Simulation summary

When the (0 1 0) facet of ScTi5N4 in Fddd is calculated with PBEsol, the surface energy is 2.46 J/m².

When hexagonal rubidium trifluorozincate in P6_3/mmc is calculated with HSE06, the calculated least direct gap is 6.74 eV and the calculated band gap with spin-orbit coupling is 6.73 eV.

We ran r2SCAN on NdMgGa2 in I41/amd (remark: 4f moments left out) and found that its net magnetic moment is 0.00 μB per atom.

We ran r2SCAN on Cu3Be5Fe2O5 in P3m1 and found that its volume is 8.8 Å³ per atom.

When Sc2SeS2 in Immm is calculated with r2SCAN, the formation energy is -2.11 eV per atom.

We ran r2SCAN+rVV10 on CuNi2Te2 in Pmm2 and found that its density is 8.32 g/cm³, its energy above competing phases is 87 meV/atom, its cohesive energy is 3.87 eV/atom and its states at Fermi level is 0.60 per eV per atom.

When MnFeO2 in C2/m is calculated with r2SCAN+U, the volume is 10.6 Å³ per atom.

We ran r2SCAN on Sr2Si3O8 in P2_1/c and found that its bulk modulus is 68 GPa.

When Ba3SnSi2O8 in P-3m1 is calculated with r2SCAN, the net magnetic moment is 0.00 μB per atom.

When lithium nickel dioxide in C2/m is calculated with r2SCAN+U, the net magnetic moment is 0.00 μB per atom.

When the (001) surface of ScSeS in Pnma is calculated with r2SCAN+rVV10, the work function is 6.14 eV.

We ran HSE06 on Rb4MgMoN4 in I222 and found that its calculated least direct gap is 3.04 eV and its calculated band gap with spin-orbit coupling is 2.84 eV.

We ran r2SCAN on dicopper selenide in P-1 and found that its shear modulus is 17 GPa and its Young's modulus is 47 GPa.

We ran r2SCAN on Ba4MnRh4Cu in P2/m and found that its calculated band gap is 0.00 eV.

We ran r2SCANh on Rb31BaAcTi7O32 in P1 and found that its density is 4.07 g/cm³ and its energy above competing phases is 17 meV/atom.

We ran HSE06 on cesium metaniobate in P4mm and found that its formation energy is -2.52 eV per atom.